Task: estimate the r2SCAN+rVV10 result for Cs2TcCl2F4 in C2/m.
Answer: magnitude of the Tc quadrupole coupling constant 22.3 MHz, highest pure quadrupole resonance frequency of technetium 3.68 MHz, zz component of the Cl electric-field-gradient tensor in its principal axis system 14.2 ×10²¹ V/m², η of the EFG at Cl 0.06, magnitude of the Cl quadrupole coupling constant 28.1 MHz and highest pure quadrupole resonance frequency of chlorine 14.1 MHz

Task: estimate the DFT (r2SCAN) result for the scandium ruthenium silicide Sc3Ru5Si2 in P4/mbm.
Answer: optical reflectivity R at 450 nm 48 %, optical reflectivity R at 550 nm 45 %, optical reflectivity R at 633 nm 41 % and optical reflectivity R at 650 nm 40 %

Task: estimate the DFT (r2SCAN) result for AgPbSbS3 in P21/c.
Answer: antimony 5s band centre (filled states only, valence band top at zero) -8.65 eV, per-atom electron population of the occupied Sb(5p) states 2.5, per-atom electron population of the occupied S(3p) states 4.7 and sulfur 3p band centre (filled states only, valence band top at zero) -2.67 eV

Q: What does DFT (r2SCAN) give for the barium bismuth oxide Ba2BiO4 in P1?
A: The elastic tensor component C44 is 38.5 GPa, the elastic tensor component C55 is 38.9 GPa, the elastic tensor component C66 is 53.7 GPa, the elastic tensor component C14 is 0.5 GPa, the elastic tensor component C15 is 0.0 GPa and the elastic tensor component C16 is 0.6 GPa.

Task: estimate the DFT (r2SCAN) result for intermetallic Sr2Au5Sn2 in C2/m.
Answer: Fermi-level density of states 0.39 per eV per atom

Q: What does DFT (r2SCAN) give for intermetallic La3Ag2In2 in C2/m?
A: The width of the hyperbolic region is 0.00 eV and the absorptive part ε2 of the interband dielectric function averaged from 800 to 2500 nm is 39.

Q: What does DFT (r2SCAN) give for UNp2O6 in Immm?
A: The mean atomic volume is 13.4 A^3/atom.

Task: estimate the DFT (r2SCAN) result for NiPt6Cu5 in P2/m.
Answer: magnetic moment 0.17 μ_B/atom